DFT results

the reaction W(cyclo[CCHCHCHCH])(Cp)* → W(Cp)* + cyclo[CCHCHCHCH]* on W(110) by rev-vdW-DF2 (remark: this method missed its lab check) => activation barrier from the adsorbed reactant 0.95 eV
NH2OH + GeH2(GeH3)2 → GeH2(GeH3)(ONH2) + GeH4 (in water), 1 M undissociated species in pure water, implicit solvent only by ωB97M-V/C-PCM//B3LYP-D4 (remark: checked against only a few measurements) => Gibbs energy of reaction at 25 °C 16.4 kJ/mol
single Si adatom on bare Si(100), with buckled dimers (p(2×2)) by transition-state theory on HSE06//r2SCAN+rVV10 with r2SCAN+rVV10's prefactor (remark: the same calculation in r2SCAN+rVV10 missed its lab check on barriers; probably depends on the cell's size) => rate per path of hopping in the easiest direction (25 °C) 0.73 s⁻¹, rate per path of hopping in the easiest direction (100 °C) 290 s⁻¹, rate per path of hopping in the easiest direction (250 °C) 270000 s⁻¹, rate per path of hopping in the easiest direction (400 °C) 1.2e+07 s⁻¹
gaseous SeMe(CF3), name: methyl(trifluoromethyl)selenium by r2SCAN-D4//ωB97X-D3(BJ) (remark: this method's mean absolute error is over its lab check's limit) => vertical ionization energy 9.29 eV